Calculated properties

| Formula | Symmetry | Case | Functional | Remark | Result |
|---|---|---|---|---|---|
| AlB2-type TiB₂ | - | Ru(Ti), 1 out of 8 | OFR2 | doubtful: it includes the strain energy of another functional's geometry | substitution energy E_sub 3.6 eV |
| In₃Pt₂RhLa₃ | P-62m, hexagonal | (10-10) surface plane, d_slab = 6.6 Å | DFT (PBEsol) | - | surface formation energy 1.2 J/m^2 |
| Ir₃La₈Te₄Se | R-3m, rhombohedral | neutral Laᵢ, 32-atom simulation cell, with respect to the elemental phases | vdW-DF2 | doubtful: it includes the strain energy of another functional's geometry | formation enthalpy 4.7 eV |
| TlCo₂Se₂ | I4/mmm, tetragonal | (1 0 1) surface plane, d_slab = 10.9 Å | DFT-LDA | doubtful: it includes the strain energy of another functional's geometry | surface formation energy 0.8 J/m^2 |
| Al₄Ni₂Co | R-3m, rhombohedral | - | DFT (PBEsol) | - | frequency of the lowest Γ-point optical mode (negative values denote imaginary frequencies) 151.5 cm⁻¹ |
| CaNiSi3 | I4mm | - | DFT-LDA | doubtful: it includes the strain energy of another functional's geometry | ΔEf -0.6 eV per atom |
| 4H-NbSe2 | P-6m2 | W substituting for Nb (site 3 of 3), 1 in 12 | rVV10 | - | DOS within ~0.4 eV of EF 0.734 states/eV per atom |
| CuNiSbS3 | P212121 | - | DFT (r2SCAN) | - | ΔEf -0.4 eV per atom |
| PdCoRh₂Sc₄ | R-3m, rhombohedral | (10-10) surface plane, d_slab = 3.9 Å | DFT (PBEsol) | - | electron work function 3.1 eV |
| YB2C | Pbam | (010) surface, 10.2 Å film | MS-PBEl | - | electron work function 3.0 eV |
| ordered K₀.₅Rb₀.₅CdF₃ | Fm-3m, cubic | - | DFT (PBEsol) | - | volumetric mass density 4.487 g cm⁻³; mean nearest-neighbour (NN) spacing 2.388 Å; lattice constant a 8.820 Å; mean Rb–neighbor distance (12 nearest neighbors) 3.118 Å; mean K–neighbor distance (12 nearest neighbors) 3.118 Å |
| ordered Fe₂Se₁.₅S₁.₅ | R32, rhombohedral | - | DFT (r2SCAN) | doubtful | volume 17 Å³ per atom |
| CaB₂N₃H₁₃ | P2₁/c, monoclinic | C(N) (site 3 of 3), 1 out of 12 | DFT-LDA | - | M_tot per cell 1 μB; highest spin magnetic moment among all atomic sites 0.901 μB |
| CrV₄ | R-3m, rhombohedral | (10-11) surface plane, d_slab = 3.4 Å | r2SCAN+rVV10 | - | DOS within ~0.2 eV of EF 1.039 states/eV per atom |
| PdCo₄ | R-3m, rhombohedral | - | MEAM (force field) | - | C44 90.56 GPa; ν (Hill average) 0.318; polycrystalline longitudinal elastic wave velocity vl 5.972 km s⁻¹; speed of sound (shear waves, polycrystal) 3.088 km s⁻¹; Debye temperature from elastic wave velocities 450.3 K |
| Bi2SSeI2 | Pm | sheet, 1 layer | r2SCAN+D3(BJ) | - | cleaving energy 0.2 J/m^2 |